Calculated properties

Calculations on Br incorporated on the O sublattice (Br_O) in monoclinic gallium oxide (charge +2, spin 1/2, on the O site with 3 Ga at a mean 1.91 Å, about C1 symmetry, nucleus: Ga with 4 O at 1.80 to 1.93 Å, 1.93 Å from the atom with the most spin) with PBEsol on HSE06 geometries (remark: this charge is never the stable one; the isotropic part lacks core polarization) yield a ⁶⁹Ga isotropic hyperfine coupling of -41.8 MHz and a ⁶⁹Ga anisotropic hyperfine parameter b (A∥ = a + 2b) of -1.10 MHz. With HSE06, we obtain for an Al–C defect pair (Al_Si–C_Si) in 3C-silicon carbide in No. 216 (global-minimum configuration found for each charge state) (remark: not checked against measurements) a relaxation volume ΔV_rel of the 0 charge state of -6.2 Å^3, a minimum dE_f/dε over defect orientations for biaxial tensile strain in the (001) plane, charge state 0 of 81 meV/%, a max. slope of formation energy vs. (001) biaxial tensile strain across orientational variants of the defect, charge 0 of 139 meV/%, a dE_f/dε for uniaxial stress ∥ [110] (ε > 0 in tension, q = 0, min. over orientations) of 38 meV/% and a rate of change of the formation energy with uniaxial-stress tensile strain along [110], q = 0, highest value over orientations of 90 meV/%. Calculations on the reaction AsH3(g) → AsH2* + H* (dissociative adsorption; AsH2 goes to the Al atom and H to the N atom) at two bonded surface atoms (bare Al and bare N) on clean AlN(10-10) (1.23 nm² cell) with transition-state theory on rev-vdW-DF2//r2SCAN+rVV10 (remark: r2SCAN+rVV10 missed its lab check on barriers) yield a common logarithm of the reaction rate in s⁻¹ per open site under 1 Torr of reactant gas at 1100 °C of 3.9, a common logarithm of the reaction rate in s⁻¹ per open site under 1 Torr of reactant gas at 1350 °C of 4.0, a common logarithm of the reaction rate in s⁻¹ per open site under 1 Torr of reactant gas at 1600 °C of 4.1, a lg(k/s⁻¹) for passage over the barrier from the adsorbed state at 1100 °C of 11.2, a lg(k/s⁻¹) for passage over the barrier from the adsorbed state at 1350 °C of 11.7 and a lg(k/s⁻¹) for passage over the barrier from the adsorbed state at 1600 °C of 12.0. Calculations on a Sn–Co defect pair (Sn_Si–Co_i) in Si (silicon) (charge +1, spin 1, about C2v symmetry, nucleus: Si with 4 Si at 2.35 to 2.39 Å and 1 Co at 2.40 Å, 2.4 Å from the atom with the most spin, mean of 2 alike) with r2SCAN on HSE06 geometries yield a Voronoi atomic spin population ρ of 0.049 electrons. Calculations on carbon interstitial at the coincident-site interface joining B20 CoSi(001) to the N-terminated TiN(111) face (site of lowest segregation energy, one solute atom per 1.15 nm², near-coincidence match of 6:15 surface cells, in-plane rotation 0°, misfit accommodated by straining TiN 1.5% and -2.4%) with r2SCAN (remark: an idealized interface, with no sites tried inside the TiN; r2SCAN probably overstates its magnetism; may not be fully relaxed; the host has moments that may be an artifact; the interface was relaxed in a higher electronic state) yield a shortest C-Co distance from the solute of 1.82 angstrom, an atoms-in-molecules (AIM) charge of the C solute atom of -0.29 e and a Voronoi volume of the C solute of 7.5 Å^3. Calculations on the gas-phase ligand exchange Hf(CH3O)4 + SiH3N(CH3)2 → Hf(N(CH3)2)(CH3O)3 + SiH3OCH3 with ωB97M-V//ωB97X-D3(BJ) yield an Eckart tunneling correction factor for the highest transition state at 100 °C of 1, an Eckart tunneling correction factor for the highest transition state at 200 °C of 1, an Eckart tunneling correction factor for the highest transition state at 300 °C of 1 and an Eckart tunneling correction factor for the highest transition state at 400 °C of 1. Calculations on an O atom (bonded to 3 In and 1 Zn; 3.17 Å from the defect) at an O vacancy with one H 2.0 Å away (charge -1; as H on metal; the missing O was bonded to 1 In, 1 Ga and 1 Zn; the metals nearest to the vacant site are Zn at 1.6 Å, Ga at 1.7 Å, In at 2.3 Å, Zn at 3.4 Å and In at 3.4 Å) in amorphous In-Ga-Zn oxide (In:Ga:Zn = 5:1:6) with r2SCAN (remark: not checked against measurements; a learned potential made the glass; it may ionize in a larger cell; metals trap two of the electrons, and in HSE06 such forms are almost never as stable as charge +1; without the cell's charged background, about 0.2 eV higher per unit of positive charge; with the core hole its sign may differ) yield an O 1s XPS binding energy shift (initial-state approximation) referenced to the mean of all O sites in the defect-free film of -0.06 eV and an initial-state O 1s core-level binding energy shift relative to the same atom in the defect-free structure of -0.14 eV. With rev-vdW-DF2, we obtain for H2 adsorbed on Si-terminated PtSi(011) (axes b < a < c) precovered with 12.7 Pt per nm² (simulation cell of 1.58 nm² in the surface plane) (remark: the surface itself rearranges; the layer rearranges into a lower form than its reference; it may split as it lands; the layer is metastable) a shortest adsorbate-to-substrate H–Pt bond distance of 1.74 angstrom and a H–H bond length in the adsorbate of 0.91 angstrom. With r2SCAN on HSE06 geometries, we obtain for a La–Ti defect pair (La_Hf–Ti_Hf) in zircon-type hafnium silicate (charge +1, spin 1, about C1 symmetry, nucleus: O with 1 Si at 1.64 Å and 1 Hf at 2.07 Å, with the most spin) (remark: in a test radical the isotropic part was over 25% off the all-electron value) an a_iso(¹⁷O) of -42.9 MHz and an anisotropic part b of the ¹⁷O hyperfine interaction (A∥ = a_iso + 2b) of -44.8 MHz. With LAK ΔSCF on r2SCAN geometries, we obtain for a random atom in amorphous mixed oxide of indium, gallium and zinc in the atomic proportions 4:1:1 (defect-free) (remark: not checked against measurements; a learned potential made the glass) a Ga 2p ⟨ΔEb⟩ over 14 sites (zero at the mean Ga binding energy of the film without defects) of 0.01 eV, a lowest of 14 site-resolved gallium 2p binding-energy shifts, with the gallium mean in the defect-free film taken as zero of -0.37 eV, a Ga 2p core-level binding energy shift relative to the Ga average in the defect-free film (maximum over 14 sites) of 0.36 eV, a 1σ spread of the Ga 2p core-level binding-energy shift over 14 sites of 0.19 eV, a Ga 2p BE shift vs. the defect-free film's Ga mean (average of the 8 sites with 4 O as bonded neighbors) of 0.03 eV and a Ga 2p BE shift vs. the defect-free film's Ga mean (average of the 5 sites with 5 O as bonded neighbors) of -0.01 eV. Calculations on the O self-interstitial (O_i) in MgO (magnesium oxide) (M_tot = 1 μ_B at q = -1, M_tot = 0 μ_B at q = -2) with HISS (remark: one charge is never the lowest (negative U); one vibration describes it poorly; such values missed their lab check) yield a Huang–Rhys S of the final charge state -1 after a vertical transition at the geometry of charge state -2 of 59, an effective phonon energy ħΩ in charge state -1, along the -1/-2 configuration coordinate of 41 meV, a Huang–Rhys S of the final charge state -2 after a vertical transition at the geometry of charge state -1 of 56, an effective phonon energy ħΩ in charge state -2, along the -1/-2 configuration coordinate of 49 meV and a 0 K emission peak width (FWHM) for capture of a VBM hole by the -2 charge state of 0.61 eV. Calculations on the reaction Hf(OCH3)2* + F* + Si(CH3)3(OCH3)(g) → Hf(OCH3)3* + SiF(CH3)3(g) at a top Hf atom (originally bonded to 6 F; already out on the surface, 6.3 Å from its lattice site) on fluorinated m-HfO2(-111) with 18.3 F/nm² (reconstructed surface, 1.31 nm² cell) with RPBE//r2SCAN+rVV10 (remark: not checked against measurements; includes a rearrangement of the surface; the surface has many rebuilt forms, and lower ones may exist; the surface is metastable, as it has a lower form) yield a ΔE_rxn for the ligand-uptake step of -0.18 eV. Calculations on a C atom (bonded to 3 H and In; one of 3 alike) of intact adsorbed InMe3 on bare CoSi2(111), ending in a Si-Co-Si trilayer (coverage 0.91 per nm²) with r2SCAN ΔSCF on r2SCAN+rVV10 geometries (remark: not checked against measurements; at best metastable, as a reacted form is lower) yield a ΔBE(C 1s) vs. C bonded to 3 H and In in InMe3(g) (adsorbate-free surface work function added) of -2.23 eV, an initial-state part of the C 1s shift (relative to C bonded to 3 H and In in gaseous InMe3, after adding the adsorbate-free surface's work function) of 0.09 eV and a final-state (screening) part of the C 1s shift (relative to C bonded to 3 H and In in gaseous InMe3, after adding the adsorbate-free surface's work function) of -2.32 eV. With PBEsol + non-self-consistent spin-orbit coupling on rescaled r2SCAN geometries, we obtain for a free-standing (111) slab, 3.03 nm thick, of AlOs in No. 221 (35 atomic layers, Al-terminated on both sides, T = 300 K, transport along [1-21]) (remark: not checked against measurements) a ballistic Landauer conductance per unit width at μ − EF = -0.2 eV of 34.1 G₀/nm, a ballistic Landauer conductance per unit width at μ − EF = -0.1 eV of 32.5 G₀/nm, a ballistic Landauer conductance per unit width at μ − EF = +0.1 eV of 27.5 G₀/nm and a ballistic Landauer conductance per unit width at μ − EF = +0.2 eV of 26.6 G₀/nm. Calculations on an O atom (bonded to 1 Ga and 2 Zn at 1.80 to 1.95 Å) in amorphous Ga-Zn oxide (Ga:Zn = 1:5) (defect-free, quenched sample 7) with LAK on r2SCAN geometries (remark: such values missed their lab check; a learned potential made the glass) yield a ¹⁷O quadrupole coupling C_Q (eQV_zz/h) of 5.84 MHz. Calculations on an In atom (bonded to 5 O; 3.73 Å from the defect) at an O vacancy holding one H (charge -1; as H on metal; the missing O was bonded to 2 In, 1 Ga and 1 Zn; nearest metals Zn at 1.8 Å, Ga at 2.0 Å, In at 2.2 Å, In at 2.6 Å and In at 3.3 Å) in amorphous mixed oxide of indium, gallium and zinc in the atomic proportions 3:2:1 with HSE06 on r2SCAN geometries (remark: such values missed their lab check, which had only other elements; a learned potential made the glass; it may ionize in a larger cell; metals trap two of the electrons, and in HSE06 such forms are almost never as stable as charge +1; includes a lasting rearrangement of the glass; the sign means little, as η is near 1) yield a ¹¹⁵In quadrupolar coupling constant C_Q of 254 MHz. With PBE0-D3(BJ)//ωB97X-D3(BJ), we obtain for the pre-reactive complex in the gas-phase reaction of IrCl3 with CH3CH(CH3)OH forming Ir(CH3CH(CH3)O)Cl2 and HCl (in the S = 1 spin state) (remark: not checked against measurements; strong spin-orbit coupling is left out) a ΔH(298 K) relative to separated reactants of -130.7 kJ mol⁻¹. Calculations on gaseous AlMe3(NMe3) (name: trimethyl(trimethylamine)aluminium) with CCSD(T)//ωB97X-D3(BJ) (remark: not checked against measurements) yield an ionization energy without geometry relaxation of 8.97 eV and an IE_ad of 7.89 eV. Calculations on the band of the free N-H stretch of hydrogen-bonded NH2 bonded to Hf and Si (one mode per cell) at the reacting site before the step N-HfCl2(NH2)* + NH3 → N-HfCl(NH2)2* + HCl (earlier: HfCl4 binds at N-H and loses Cl as HCl, then NH3 replaces the grafted group's Cl with NH2, releasing HCl) on β-Si3N4(0001) with 6.0 NH2/nm² and 6.0 NH/nm² (lateral cell size 1.5 nm²) with PBEsol (remark: not checked against measurements) yield an infrared intensity I⊥ (per cell, field perpendicular to the surface plane) of 14 km/mol. With r2SCAN, we obtain for Al substituting for Si at the (114)[1-10] symmetric tilt grain boundary in C11b MoSi2 (substituting for Si 1.6 Å from the boundary plane, one solute atom per 0.81 nm²) (remark: not checked against measurements) an energy of the segregated solute minus that of the solute on a substitutional site in bulk MoSi2 of 0.06 eV. Calculations on the reaction Ca-O + H2 → Ca-H + H-O of one molecule with one Ca-O bond in a-CaMgSi2O6 (averaged over 3 representative bonds) with PBE0-D3(BJ) on r2SCAN+rVV10 geometries (remark: the same calculation in r2SCAN+rVV10 missed its lab check on reaction energies; a learned potential made the glass; the search is unsure in glasses with a metal; many such bonds gave no path; at some sites the attacked bond doesn't fully break; at some sites it includes a lasting rearrangement of the glass) yield a product-state energy with the free molecule plus empty glass as the zero of energy (negative = more stable) of 2.04 eV. Calculations on Ag on Zn's site next to a vacancy of O in wurtzite ZnO in P63mc (charge +2, spin 1/2, about Cs symmetry, nucleus: Zn with 4 O at 1.96 to 2.01 Å, 3.28 Å from the atom with the most spin, mean of 2 alike) with HSE06 yield an eQV_zz/h (⁶⁷Zn) of 7.11 MHz, a quadrupolar asymmetry parameter ηQ of 0.48, a Voronoi atomic spin population ρ of 0.001 electrons, an integrated s spin density inside the atomic PAW sphere of -0.001 electrons, a PAW-sphere p spin population of the atom of -0.001 electrons and a d-projected spin magnetization within the atom's PAW sphere of 0.004 electrons. Calculations on the gas-phase protolysis Pt(CH3)3Cp + N2H4 → Pt(NH2NH)(CH3)2Cp + CH4 with PBE0-D3(BJ)//ωB97X-D3(BJ) (remark: the same calculation in ωB97M-V missed its lab check on transition metals' reaction enthalpies) yield a heat of reaction ΔH at 298 K of -1.5 kJ mol⁻¹. With DD-PBE0 on HSE06 geometries, we obtain for Hg incorporated on the Hf sublattice (Hg_Hf) in monoclinic hafnium oxide in No. 14 (charge -3, spin 1/2, about C1 symmetry, nucleus: O with 3 Hf at 2.09 to 2.14 Å, 2.59 Å from the atom with the most spin) (remark: this charge is never the stable one) an a_iso(¹⁷O) of -46.4 MHz, an anisotropic part b of the ¹⁷O hyperfine interaction (A∥ = a_iso + 2b) of -5.64 MHz, an electric quadrupole interaction constant eQV_zz/h of O-17 of 1.76 MHz and a Voronoi atomic spin population ρ of 0.052 electrons. With r2SCAN, we obtain for a B-on-N antisite (B_N) in c-boron nitride (M_tot = 2 μ_B at q = 0, M_tot = 1 μ_B at q = -1) (remark: the spin is unsure) a mass-weighted structural difference ΔQ = (Σ mi ΔR_i²)^½ between charge states 0 and -1 of 0.64 amu^½ Å and a max. atomic displacement, 0/-1 of 0.10 angstrom. Calculations on the intermediate in the aqueous cleavage of the Si-Si bond of SiF3-SiH2SiH3 (a cluster model of silicon) by water (3 further explicit waters, in pure water, associative path; at this point: adduct) with ωB97M-V/SMD//B3LYP-D4 yield a WBI of the Si–Si bond to the leaving group of 0.88, a net atomic charge of the silicon centre from intrinsic atomic orbitals of 1.67 e, an IAO atomic charge on the departing Si atom of 0.09 e and a Wiberg bond index (WBI) for the new Si-O bond of 0.66. With r2SCAN, we obtain for an O vacancy near the interface of SiO2 on Si0.75Ge0.25(001) strained to Si (5.7 Å into the amorphous SiO2 from interface 1, total charge +1, reaction: Si-H-Si → Si-Si + H on a nearby anion) (remark: one path at one site in one model; not checked against measurements) a barrier for the forward reaction of 2.46 eV. With LAK on r2SCAN geometries, we obtain for a Zn atom (bonded to 4 O at 1.94 to 2.03 Å) in amorphous In-Zn mixed oxide with a molar In-to-Zn ratio of 1:2 (no defects, quench #6) (remark: such values missed their lab check; a learned potential made the glass) a ⁶⁷Zn NQCC (C_Q) of 16.1 MHz. With r2SCAN molecular dynamics, we obtain for the recoil ejection of Zr from the surface of monoclinic ZrO2(-111), starting from the bare surface, with 2 Cl put in place of O at 3.0 per nm² (outward normal kick, Zr site with 4 Zr-O and 2 Zr-Cl bonds to the surface, 2.35 Å down from the uppermost atom, 1.33 nm² surface cell at 0 K) (remark: not checked against measurements; the free atom's calculated spin isn't the real one's) a residual outward E_trans of escaped ZrCl2O (est., E_recoil = 23.95 eV) of 3.91 eV and a residual outward E_trans of escaped ZrCl2O (est., E_recoil = 31.55 eV) of 8.80 eV. With PBEsol, we obtain for Pca2₁ HfO2 with 12.5% Eu on cation sites, compensated by vacancies on 3.12% of O sites (stress-free, single Hf28Eu4O62 special quasirandom structure, collective polarization reversal through the Pbcm intermediate with oxygen crossing the cation planes) (remark: not checked against measurements) a polarization switching barrier of 173.6 meV per formula unit, a relative energy of the reversed state (initial state = 0, dopants not redistributed) of 25.2 meV per formula unit and a switched charge density along c divided by two (Ps) of 69.2 μC/cm2. Calculations on an O atom (neighbours Ga at 1.88 Å (which has 5 O), Ga at 1.91 Å (6 O), Ga at 2.02 Å (5 O)) in amorphous mixed oxide of indium, gallium and zinc in the atomic proportions 1:4:1 (defect-free, melt-quenched sample 1, broadened by 1 eV, energy scale aligned to the experimental peak of ZnO) with r2SCAN with half a core hole (remark: such values missed their lab check; a learned potential made the glass) yield an O K-edge absorption onset at a cross section of 0.25 Mb of 532.43 eV, an E_centroid (O K-edge XAS, 528–548 eV) of 539.51 eV, a photon energy of the 1st of 2 absorption maxima at the oxygen K edge of 534.4 eV and an E_peak (O K-edge XAS, 2nd of 2 peaks) of 542.2 eV. Calculations on Li incorporated on the As sublattice (Li_As) in As2Se3 (arsenic triselenide) in No. 12 (4i Wyckoff site, 6 Se neighbours, mean distance 2.68 Å, most favourable growth conditions, Δμ_Li = -2.25 eV and Δμ_As = -0.31 eV relative to the elemental phases) with r2SCAN+rVV10 with HSE06 band edges (remark: not checked against measurements) yield a defect formation energy ΔHD,q (q = 0, EF = EV) of 1.20 eV, a defect formation energy ΔHD,q (q = -2, EF = EV) of 1.23 eV and a formation energy with the Fermi level at midgap of 0.17 eV.